* (110) cubic Ti4P3 surface [I-43d, No. 220], terminated by a half-occupied layer of P over TiP: DFT (r2SCAN) shift of the outer P atoms toward the vacuum, relative to the slab midplane -0.05 Å
* (100) triclinic trizinc diborate surface [P-1, No. 2], terminated by a half-occupied layer of Zn2O4 over Zn: DFT (r2SCAN) shift of the outer Zn atoms toward the vacuum, relative to the slab midplane -0.20 Å
* (101) monoclinic CsNb(PO4)2 surface [C2/m, No. 12], terminated by O over O and 2 O: DFT (r2SCAN) shift of the outer O atoms toward the vacuum, relative to the slab midplane -0.27 Å
* (001) monoclinic NiBi2 surface [C2/m, No. 12], terminated by Bi over Bi and Ni: DFT (r2SCAN) shift of the outer Bi atoms toward the vacuum, relative to the slab midplane -0.11 Å
* SbF5 [C2/c], (110) surface, ending in F over F, F, F and F: r2SCAN+rVV10 shift of the outer F atoms toward the vacuum, relative to the slab midplane 0.03 Å
* (111) orthorhombic La3In5 surface [Cmcm, No. 63], terminated by In over In and La: DFT (r2SCAN) shift of the outer In atoms toward the vacuum, relative to the slab midplane -0.21 Å
* (100) orthorhombic ErMoB4 surface [Pbam, No. 55], terminated by B (out of ErMoB) over B, ErMo (out of ErMoB) and B: DFT (r2SCAN) shift of the outer B atoms toward the vacuum, relative to the slab midplane -0.27 Å
* (101) tetragonal La6SnBi surface [P4/mmm, No. 123], terminated by a half-occupied layer of LaBi over 2 La: DFT (r2SCAN) shift of the outer Bi atoms toward the vacuum, relative to the slab midplane -0.30 Å, shift of the outer La atoms toward the vacuum, relative to the slab midplane -0.52 Å
* (100) wurtzite-derived Mg2PN3 surface, terminated by Mg over N: DFT (r2SCAN) shift of the outer Mg atoms toward the vacuum, relative to the slab midplane -0.11 Å
* (110) cubic LaScF6 surface [Fm-3m, No. 225], terminated by 2 F over LaScF2: DFT (r2SCAN) shift of the outer F atoms toward the vacuum, relative to the slab midplane -0.04 Å
* (001) monoclinic Ta5S8 surface [C2/m, No. 12], terminated by TaS over S: r2SCAN+rVV10 shift of the outer S atoms toward the vacuum, relative to the slab midplane 0.03 Å, shift of the outer Ta atoms toward the vacuum, relative to the slab midplane -0.31 Å
* (001) orthorhombic Sc5Sb4Te surface [Immm, No. 71], terminated by a half-occupied layer of ScTe over Sb: r2SCAN+rVV10 shift of the outer Sc atoms toward the vacuum, relative to the slab midplane -0.41 Å, shift of the outer Te atoms toward the vacuum, relative to the slab midplane 0.09 Å
* CoPtF6 [R-3], (0001) surface, ending in half a plane of Co over 3 F: r2SCAN+U shift of the outer Co atoms toward the vacuum, relative to the slab midplane -1.96 Å
* (101) ThCr2Si2-type SrCo2Si2 surface, terminated by Si over Co: DFT (r2SCAN) shift of the outer Si atoms toward the vacuum, relative to the slab midplane 0.01 Å
* BeZnGe2As4 [I-42m], (101) surface, ending in half a plane of Zn over As: DFT (r2SCAN) shift of the outer Zn atoms toward the vacuum, relative to the slab midplane -0.76 Å
* SrLa2IrO6 [P21/c], (10-1) surface, ending in O over O and O: DFT (r2SCAN) shift of the outer O atoms toward the vacuum, relative to the slab midplane -0.29 Å
* (110) cubic Pr4Bi3 surface [I-43d, No. 220], terminated by a half-occupied layer of Pr over Bi: r2SCAN+rVV10 shift of the outer Pr atoms toward the vacuum, relative to the slab midplane -0.34 Å
* (001) tetragonal Ag2BeSnTe4 surface [I-42m, No. 121], terminated by a half-occupied layer of Ag over 2 Te: r2SCAN+rVV10 shift of the outer Ag atoms toward the vacuum, relative to the slab midplane -1.20 Å
* rock-salt BaO [Fm-3m], (110) surface, ending in half a plane of BaO over BaO: DFT (r2SCAN) shift of the outer Ba atoms toward the vacuum, relative to the slab midplane -0.22 Å, shift of the outer O atoms toward the vacuum, relative to the slab midplane -0.41 Å
* (100) cubic strontium magnesium tungstate surface [Fm-3m, No. 225], terminated by a half-occupied layer of Sr2O2 over MgWO4: DFT (r2SCAN) shift of the outer O atoms toward the vacuum, relative to the slab midplane 0.07 Å, shift of the outer Sr atoms toward the vacuum, relative to the slab midplane -0.34 Å
* (0001) trigonal SrAl2H2 surface [P-3m1, No. 164], terminated by a half-occupied layer of Sr over H: DFT (r2SCAN) shift of the outer Sr atoms toward the vacuum, relative to the slab midplane -0.51 Å
* (001) monoclinic La4Cu3MoO12 surface [P21/m, No. 11], terminated by O over La2MoO5: DFT (r2SCAN) shift of the outer O atoms toward the vacuum, relative to the slab midplane 0.01 Å
* (11-20) rhombohedral Bi6TeO12 surface [R-3, No. 148], terminated by Bi over O and O: DFT (r2SCAN) shift of the outer Bi atoms toward the vacuum, relative to the slab midplane -0.15 Å
* (001) monoclinic MnF5 surface [P21, No. 4], terminated by a half-occupied layer of F over F, Mn, a half-occupied layer of F and F: r2SCAN+rVV10 (remark: The electron affinity lies outside the usual range, so it may be wrong) shift of the outer F atoms toward the vacuum, relative to the slab midplane -0.01 Å
* (010) double perovskite calcium magnesium tungstate surface, terminated by O over O: DFT (r2SCAN) shift of the outer O atoms toward the vacuum, relative to the slab midplane -0.09 Å
* tetragonal sodium tetrachloropalladate(II) [P4/ncc, No. 130], (101) slab, terminated by Cl over Cl: DFT (r2SCAN) shift of the outer Cl atoms toward the vacuum, relative to the slab midplane -0.32 Å
* (010) dittmarite-type KMgPO4·H2O surface, terminated by K over O: DFT (r2SCAN) shift of the outer K atoms toward the vacuum, relative to the slab midplane -0.32 Å
* (010) triclinic C4H8Li2O8 surface [P-1, No. 2], terminated by a half-occupied layer of H over a half-occupied layer of Li, O, a half-occupied layer of H and O: r2SCAN+rVV10 shift of the outer H atoms toward the vacuum, relative to the slab midplane -0.23 Å
* (10-10) hexagonal Ba(BF4)3 surface [P63/m, No. 176], terminated by a half-occupied layer of F over a half-occupied layer of F and B: DFT (r2SCAN) (remark: The work function lies outside the usual range, so it may be wrong) shift of the outer F atoms toward the vacuum, relative to the slab midplane -0.04 Å
* Ni2Ge [P63/mmc], (10-10) surface, ending in NiGe over 2 Ni: DFT (r2SCAN) shift of the outer Ni atoms toward the vacuum, relative to the slab midplane -0.06 Å, shift of the outer Ge atoms toward the vacuum, relative to the slab midplane 0.02 Å
* (10-1) triclinic C18H10Cl8CuF4N2S2 surface [P-1, No. 2], terminated by H over Cl: r2SCAN+rVV10 shift of the outer H atoms toward the vacuum, relative to the slab midplane 0.30 Å
* (31-1) monoclinic Ca2Hf3O8 surface [C2/m, No. 12], terminated by O over O and HfO: DFT (r2SCAN) shift of the outer O atoms toward the vacuum, relative to the slab midplane -0.01 Å